First-principles data

We ran optB88-vdW on GaAl6As6Sb (R3m) and found that its calculated minimum direct energy gap is 0.234 eV. When ScInO3 (P3m1, No. 156) is calculated with DFT (PBEsol), the electron effective mass m* is 0.35 m0. When Sn2LaNaO6 (I-42m, No. 121) ((110)-plane biaxial strain: -1%) is calculated with DFT (PBEsol), the calculated band gap is 2.09 eV. When ordered Cd0.5Hg0.5Br2 (P-4m2, No. 115) is calculated with PBE+D3(BJ), the formation energy is -0.81 eV per atom. When Sc4IrCuZn2 (R-3m) is calculated with DFT (PBEsol), the volume per atom is 17.1 Å³ per atom. We ran PET-MAD-S 1.6 (machine-learned potential) on HfTeF2 (P4/mmm) (-1% biaxial strain in the (001) plane) and found that its energy difference ΔE with respect to the unstrained lattice is 3.573 meV/atom and its mean in-plane stress σ∥ (positive = tensile) is -2.448 GPa. We ran DFT (PBEsol) on InNaO2 (R-3m, No. 166) and found that its electron effective mass m* is 0.27 m0. We ran DFT (PBE) on hexagonal InN and found that its bulk modulus B is 121 GPa. As measured, InN (P63mc) has a bulk modulus of 125.5 GPa (wurtzite, X-ray diffraction). We ran MACE-MPA-0 (machine-learned potential) on Cu3AuO2 (R-3m, No. 166) and found that its Hill shear modulus is 4.54 GPa, its E_Hill is 13.40 GPa, its second-order elastic constant C11 is 97.02 GPa, its second-order elastic constant C12 is 82.33 GPa, its second-order elastic constant C13 is 83.90 GPa and its second-order elastic constant C33 is 107.1 GPa. We ran PW91 on Ag2LaLi (P4/mmm, No. 123) (under uniaxial strain of -0.8% in the [110] direction) and found that its calculated band gap is 0.00 eV. When RhSb3 (Im-3) (+2.4% biaxial strain in the (001) plane, other dimensions held) is calculated with revTPSS, the energy difference ΔE with respect to the unstrained lattice is 20.30 meV/atom and the mean in-plane stress σ∥ (positive = tensile) is 5.154 GPa. When Al6Rh2NiRu3 (Cmmm, No. 65) is calculated with DFT (LDA) (remark: doubtful: it includes the strain energy of another functional's geometry), the formation energy is -0.81 eV per atom. When TiBr4 (C2/c, No. 15) ((001)-plane biaxial strain: -2.4%) is calculated with r2SCAN+D3(BJ), the lattice parameter a is 11.98 Å, the b-axis lattice constant is 7.358 Å, the lattice constant c is 6.384 Å, the crystallographic density Dx is 4.336 g/cc, the average nearest-neighbor distance ⟨dNN⟩ is 2.414 Å and the shortest Ti–neighbor distance in the first coordination shell is 2.340 Å. In the lab, unstrained TiBr4 (Pa-3) shows a density of 3.3 g/cm³. When Ta2YLaO8 (P2, No. 3) ([010], [100] shear strain component = +4.5%) is calculated with DFT (PBE), the average nearest-neighbor distance ⟨dNN⟩ is 2.003 Å, the shortest O–neighbor distance in the first coordination shell is 1.879 Å and the maximum distance from O to its first-shell neighbors is 2.241 Å. When ordered W0.5Mo0.5 (Cmmm, No. 65) ((001)-plane biaxial strain: -1.5%) is calculated with PET-OMat-S (machine-learned potential), the volume per atom is 15.7 Å³ per atom. We ran r2SCAN+rVV10 on ScAuBr4 (C2/m, No. 12) and found that its calculated band gap is 0.98 eV.